Computed values

Compound; Symmetry; Case; Method; Result
Ga₃P₂As; P3m1; -; GGA-PBEsol; ΔH_f -0.37 eV atom⁻¹
Sc2AlGa3N6; P2/m; -; GGA-PBEsol; cell volume per atom 9.9 Å³ per atom
GdGa2Al; R-3m; -; PBE+U; cell volume per atom 19.9 Å³ per atom
InS (indium(II) sulfide); -; isolated sheet; HSE06; calculated E_gap 2.87 eV